| Formula | Space group | System | Method | Remark | Density of electronic states g(E) within roughly 0.4 eV on either side of the Fermi level [states/eV per atom] |
|---|---|---|---|---|---|
| BiSc2Ba3O9 | #164 | Sr_Ba (site 2 of 2), 1/6 substitution | DFT-HSE06 | doubtful | 0.466 |